Task: estimate the ωB97X-D3(BJ) result for the gas-phase protonolysis TS for B(CH3)3 + CH3CH2OH → B(CH3)2(OCH2CH3) + CH4 (on the S = 0 spin surface).
Answer: H-C distance (forming bond) 1.39 Å and MBO(H···C) for the bond being formed 0.41

Q: What does ωB97X-D3(BJ) give for the gas-phase adduct of Al(CH3O)(CH3)2 with CH3OH preceding protonolysis to Al(CH3O)2(CH3) and CH4 (singlet spin state)?
A: The H–C separation for the bond created by the reaction is 3.55 Å and the MBO(H–C) for the bond formed during the reaction is 0.00.

Task: estimate the ωB97X-D3(BJ) result for the transition state of the gas-phase protolysis In(CH3O)2(CH3) + CH3OH → In(CH3O)3 + CH4 (singlet path).
Answer: H-C distance (forming bond) 1.40 Å and MBO(H···C) for the bond being formed 0.49

Q: What does ωB97X-D3(BJ) give for the gas-phase protonolysis TS for Mo(CH2CHCH2)4 + HCOOH → Mo(CH2CHCH2)3(HCOO) + CH3CHCH2 (on the S = 0 spin surface)?
A: The H-C distance (forming bond) is 1.42 Å and the MBO(H···C) for the bond being formed is 0.36.